Computed values

Within transition-state theory on r2SCAN+rVV10, RuO4 adsorbed on bare amorphous Al2O3 (1.11 nm² cell, gas at 10 Pa) (remark: one patch of a glass that a learned potential made) is found to have a lg θeq for molecular adsorption at 250 °C, with no reactions considered of 0.0.
Within transition-state theory on optB88-vdW//r2SCAN+rVV10, H2 adsorbed on methylated amorphous SiO2 (a model of SiOCH), with 2.8 Si-CH3 and 1.4 OH per nm², carrying the product of O-H* + Ru(C6H6)(chd) → O-Ru(C6H6)(chd·H)* (1.45 nm² cell, gas at 10 Pa) (remark: not checked against measurements; one patch of a glass that a learned potential made; the slab may have a lower form) is found to have a lg θeq for molecular adsorption at 250 °C, with no reactions considered of -7.6.
Dicarbonyl(methylcyclopentadienyl)(nitrosyl)molybdenum adsorbed on bare Cu(111) slab (0.88 nm² cell, gas at 10 Pa) was studied in transition-state theory on optB88-vdW//r2SCAN+rVV10 (remark: not checked against measurements), where its lg θeq for molecular adsorption at 250 °C, with no reactions considered equals -7.0.
WCl5 adsorbed on a full inhibitor layer of acetylacetone (enol) (bound by Hacac → C5H7O2* + ½ H2; 2.7 per nm²) on bare W(110) slab (1.48 nm² cell, gas at 10 Pa) was studied in transition-state theory on optB88-vdW//r2SCAN+rVV10 (remark: not checked against measurements; the adsorbed precursor is ionized, so this holds only at about one per cell; with estimated vibrations), where its lg θeq for molecular adsorption at 400 °C, with no reactions considered equals -5.9.
Dichlorobis(cyclopentadienyl)hafnium adsorbed on a full inhibitor layer of acetylacetone (enol) (bound by Hacac + NH2* → C5H7O2* + NH3; 3.4 per nm²), less one molecule per cell, on amorphous Si3N4 with 4.3×10¹⁴ cm⁻² NH2 and 4.3×10¹⁴ cm⁻² NH (1.16 nm² cell, gas at 10 Pa) was studied in transition-state theory on optB88-vdW//r2SCAN+rVV10 (remark: not checked against measurements; one patch of a glass that a learned potential made; the slab has a lower form; with estimated vibrations), where its lg θeq for molecular adsorption at 250 °C, with no reactions considered equals -2.5.
Bis(tert-butylimido)bis(dimethylamido)molybdenum adsorbed on a full inhibitor layer of butylphosphonic acid (bound by BuPO3H2 → PC4H10O3* + ½ H2; 5.6 per nm²) on clean TiN (100) facet (1.78 nm² cell, gas at 10 Pa) was studied in transition-state theory on rev-vdW-DF2//r2SCAN+rVV10 (remark: not checked against measurements; its electronic state is in doubt; with estimated vibrations), where its lg θeq for molecular adsorption at 250 °C, with no reactions considered equals -11.7.
Within transition-state theory on rev-vdW-DF2//r2SCAN+rVV10, bis(ethylcyclopentadienyl)ruthenium adsorbed on a full inhibitor layer of diethyl disulfide (bound by Et2S2 → 2 C2H5S*; 2.5 per nm²) on bare Ru(0001) slab (1.57 nm² cell, gas at 10 Pa) (remark: not checked against measurements; with estimated vibrations) is found to have a lg θeq for molecular adsorption at 250 °C, with no reactions considered of -10.4.
Within transition-state theory on optB88-vdW//r2SCAN+rVV10, bis(ethylcyclopentadienyl)ruthenium adsorbed on a full inhibitor layer of bis(dimethylamino)dimethylsilane (bound by SiMe2(NMe2)2 → SiC6H17N2* + ½ H2; 2.0 per nm²), less one molecule per cell, on bare Mo(110) slab (1.54 nm² cell, gas at 10 Pa) (remark: not checked against measurements; with estimated vibrations) is found to have a lg θeq for molecular adsorption at 250 °C, with no reactions considered of 0.0.
Within transition-state theory on optB88-vdW//r2SCAN+rVV10, H2 adsorbed on a-HfO2 (6.7 OH/nm²) after dissociative adsorption of MoCl5 into MoCl4* and Cl* (1.19 nm² cell, gas at 10 Pa) (remark: not checked against measurements; one patch of a glass that a learned potential made) is found to have a lg θeq for molecular adsorption at 250 °C, with no reactions considered of -8.3.